formula; symmetry; case; theory; remark; result
bilayer of WSSe (Se-W-S from the bottom) on MoSSe (S-Mo-Se from the bottom) with its upper layer shifted 5/6 of the cell's long diagonal from AbA AbA stacking; -; sites lettered from the bottom, anions in capitals, strained to a common lattice, AbA BcB is at 1/3; r2SCAN+rVV10; not checked against measurements; "relative energy with respect to AbA BcB stacking 38.64 meV per unit cell; vertical distance between the nearest atomic planes of adjacent layers 3.641 Å; ΔV (top vacuum − bottom vacuum) 51.3 mV"
hydroxylated m-ZrO2(-111), bridging OH coverage 4.5 nm⁻²; -; "reaction O-H* + Ru(EtCp)2 → O-Ru(EtCp)* + EtCpH (Ru(EtCp)2 = bis(ethylcyclopentadienyl)ruthenium) at a full inhibitor layer of 3-hexyne (bound by hexyne + H* → C6H11*; 3.0 per nm²), 1.33 nm² slab cell, gas phase at 10 Pa"; transition-state theory on HSE06-D3(BJ)//r2SCAN+rVV10; "not checked against measurements; from a constrained structure, not a true saddle; the final products' energy is unknown; with estimated vibrations"; "log10 of the site-normalised net rate (s⁻¹) at 150 °C, parallel reactions not considered -63.9; log10 of the site-normalised net rate (s⁻¹) at 250 °C, parallel reactions not considered -52.1; log10 of the site-normalised net rate (s⁻¹) at 350 °C, parallel reactions not considered -44.0"
interstitial F in amorphous In-Ga-Zn oxide (In:Ga:Zn = 5:1:6); -; at a site where it rests at charge -1 as a fluoride ion, with F bonded to Ga at 1.89 Å, Zn at 2.04 Å, In at 2.51 Å, Fermi level at the conduction band minimum, against ½F2; DD-PBE0; "a learned potential made the glass; not checked against measurements; one site in one model"; energy required to form the defect in charge state -1 -2.55 eV
pristine Ru(0001); -; "surface Ru atom (bonded to H and 9 Ru, and to C of the adsorbate; 0.1 Å above the adsorbate-free surface's top heavy atom) beside the adsorbed product of the step RuCp2 → C10H9Ru* + H* (RuCp2 dissociates at a C-H bond of a ring), coverage 0.99 × 10¹⁴ cm⁻²"; RPBE ΔSCF on r2SCAN+rVV10 geometries; "its lab check passed, but had no case like this; the product may have lower forms"; "BE(Ru 3d5/2) relative to the Fermi edge with single-line experimental calibration 279.85 eV; Ru 3d5/2 relative binding energy (substrate line set to zero) -0.15 eV"
Cl⁺ fragment ion production via e⁻ + ZrCl(OH)3 → Zr(OH)3 + Cl⁺ + 2e⁻ in the gas phase; -; -; r2SCAN-D4//ωB97X-D3(BJ); not checked against measurements; thermodynamic threshold energy at 0 K 18.17 eV
hexagonal Re (rhenium); No. 194; dissolved Co; PBEsol on r2SCAN geometries; the same calculation in r2SCAN missed its lab check on differences between solutes; activation energy for vacancy-mediated diffusion at equilibrium, referenced to the most stable site 5.47 eV
wurtzite ZnO; P63mc; In on Zn's site next to a vacancy of Zn, charge 0, spin 1/2, about C1 symmetry, nucleus: O with 4 Zn at 1.96 to 1.99 Å, 3.01 Å from the atom with the most spin; r2SCAN on HSE06 geometries; in a test radical the isotropic part was over 25% off the all-electron value; "¹⁷O hyperfine coupling (Axx + Ayy + Azz)/3 -4.78 MHz; electron–nuclear dipolar coupling constant T for ¹⁷O (A∥ = A_iso + 2T) -7.33 MHz"
amorphous mixed oxide of indium, gallium and zinc in the atomic proportions 2:1:2; -; "H atom (neighbours Zn at 1.69 Å (which has 4 O), In at 2.04 Å (4 O); nearest O at 2.35 and 2.56 Å) at interstitial H (charge 0; as H on metal; nearest metals Zn at 1.7 Å, In at 2.0 Å, Zn at 3.1 Å, In at 3.2 Å and Ga at 3.3 Å)"; LAK on r2SCAN geometries; "a learned potential made the glass; the structure isn't a minimum in HSE06; this form is never the stable one in HSE06"; "¹H Fermi contact hyperfine coupling 520 MHz; ¹H hyperfine coupling tensor principal component (smallest in magnitude) 516 MHz; principal hyperfine parameter Aii of ¹H (second largest in magnitude) 518 MHz; largest-magnitude principal value of the ¹H hyperfine tensor 525 MHz"